First-principles data

NbS4Sn (C2/m), 2D slab, 1-layer slab by LDA => work function φ 5.92 eV
CrO4Ti(010) surface (Cmmm), slab thickness = 13.0 Å by SevenNet-0 (machine-learned potential) => surface energy σ 0.31 J m-2